Simulation summary

Crystal & Space group & System & Functional & Magnetic moment of La [μB] & Relaxation volume [Å³] & Shortest La-Ni distance [Å] & Shortest La-Al distance [Å] \\
\hline
Ni$_{2}$Al$_{3}$ & No. 164 & La dopant on a Ni site & DFT-r2SCAN & 0 & 15.3 & 2.74 & 3.05 \\